- amorphous InGaZnO4 of low density (5.24 g/cm³), O atom (bonded to 1 In, 1 Ga and 1 Zn; 3.35 Å from the defect) at an O vacancy holding one H (charge -1; as H on metal; the missing O was bonded to 2 In and 2 Zn; nearest metals In at 1.7 Å, Zn at 1.8 Å, In at 2.1 Å, Zn at 2.3 Å and Ga at 3.4 Å): DFT-r2SCAN (remark: not checked against measurements; a learned potential made the glass; it may ionize in a larger cell; metals trap two of the electrons, and in HSE06 such forms are almost never as stable as charge +1; without the cell's charged background, about 0.2 eV higher per unit of positive charge; with the core hole its sign may differ) initial-state O 1s binding-energy shift (relative to its element's mean in the defect-free film) -0.48 eV, initial-state O 1s binding-energy shift (relative to the same atom without the defect) -0.07 eV